compound & symmetry & case & functional & theoretical energy gap [eV] \\
\hline
CsRbPdSe2 & C2/m & C2/m order with 43% unlike pairs & r2SCANh & 1.79 \\
Lu5FeAg4 & P4/mmm & - & DFT-PBEsol & 0.00 \\
CuZnO2 & I4_1/amd & - & DFT (r2SCAN) & 0.00 \\
CdIn2SiO6 & R3 & R3 ordering, 38% unlike pairs & hybrid DFT (HSE06) & 2.62 \\
C2H4N2O2 & P2_1/c & at a pressure of 3 GPa & DD-RSH-CAM & 6.77 \\
C6H2Cl2Te4 & P2_1/c & - & DFT (LDA) & 0.00 \\
Cs6TeSO8F2 & F-43m & - & DFT (r2SCAN) & 2.92 \\
α-tetrafluoromethane & C2/c & at a pressure of 0.5 GPa & HSE06+D3 & 11.97 \\